Calculated properties

compound & space group & case & theory & formation enthalpy [eV] \\
\hline
AsRhSe & P2$_{1}$, monoclinic & neutral As vacancy, As-rich & r2SCAN+rVV10 & 3.0 \\
Y4InN3 & P63/mmc & neutral In vacancy, In-rich & DFT (r2SCAN) & 2.2 \\
Nd7CO10 & P-1 & neutral Nd vacancy, Nd-rich & DFT (r2SCAN) & 6.5 \\
ordered Mg$_{0.4}$Cd$_{0.6}$Te$_{0.2}$S$_{0.8}$ & I$\bar{4}$m2, tetragonal & neutral Cd vacancy, Cd-rich & r2SCAN+rVV10 & 2.6 \\
Ag$_{3}$Cu$_{3}$Pt$_{4}$Sb$_{4}$Sc$_{10}$Sn$_{6}$ & P2, monoclinic & neutral Ag vacancy, Ag-rich & DFT (r2SCAN) & 0.7 \\
AlNiTa & F$\bar{4}$3m, cubic & neutral Ni vacancy, Ni-rich & DFT (r2SCAN) & 3.5 \\
PbSe$_{4}$Sr$_{3}$ & I4/mmm, tetragonal & neutral Se vacancy, Se-rich & r2SCAN+rVV10 & 4.2 \\
BaF$_{20}$Nb$_{6}$Sr$_{2}$ & C2/c, monoclinic & neutral Nb vacancy, Nb-rich & DFT (r2SCAN) & 1.8 \\
Co$_{3}$F$_{6}$O$_{6}$Sb$_{4}$ & R3, rhombohedral & neutral O vacancy, O-rich & r2SCAN+U & 3.8 \\
Hf$_{4}$MnN$_{5}$ & I4/m, tetragonal & neutral N vacancy, N-rich & DFT (r2SCAN) & 3.4 \\
Ag$_{2}$CrO$_{2}$ & P$\bar{3}$m1, trigonal & neutral O vacancy, O-rich & DFT (r2SCAN) & 4.3 \\
CuKS & Pnma, orthorhombic & neutral Cu vacancy, Cu-rich & DFT (r2SCAN) & 1.4 \\
Fe$_{5}$Pt$_{4}$ & I4/mmm, tetragonal & neutral Fe vacancy, Fe-rich & DFT (r2SCAN) & 1.4 \\
AgBa$_{2}$In$_{3}$ & Cm, monoclinic & neutral In vacancy, In-rich & DFT (r2SCAN) & 1.2 \\
O$_{27}$Ru$_{8}$Tl$_{8}$ & C2, monoclinic & neutral O vacancy, O-rich & r2SCAN+U & 1.9 \\
Al$_{3}$As$_{4}$CdLi & P$\bar{4}$3m, cubic & neutral Cd vacancy, Cd-rich & r2SCAN+rVV10 & 2.8 \\